Calculated properties

## Ag8CuSn2 (space group C2/m)
PET-OMat-S (machine-learned potential) results
V/N: 18.4 A^3/atom

## Cu4Si (space group I4/m)
r²SCAN-L results
V/N: 11.8 A^3/atom

## Ag4Al7 (space group P1)
DFT-HSE06 results
electronic DOS in a window of about ±0.4 eV centered on the Fermi energy: 0.271 states/eV per atom

## TaSn2(010) surface (space group Fddd), 9.8 Å film
DFT (LDA) results
E_vac − EF: 4.01 eV

## MnB2 (space group P6/mmm), bromine atom occupying a boron lattice site, 1 in 16
DFT-r2SCAN results
electronic DOS in a window of about ±0.4 eV centered on the Fermi energy: 0.268 states/eV per atom
spin polarisation near the Fermi level: 7.80 %
M_tot per cell: 0.110 μB
highest spin moment of any atom: 3.664 μB

## Ca3Pd2As4 (space group C2/m), neutral Ca-on-Pd antisite, 36-atom cell, from the pure elements
DFT-r2SCAN results
E_form: 0.60 eV

## CrV2WN4 (space group P-6m2), neutral N vacancy (next to 3 Cr and 3 V), 32-atom cell, from the pure elements
r²SCAN+rVV10 results
E_form: 2.35 eV

## In3Ga3P5As (space group P3m1), neutral phosphorus-on-gallium antisite defect (site 2 of 3), 36-atom cell, from the pure elements
PET-OMat-S (machine-learned potential) results
E_form: 2.26 eV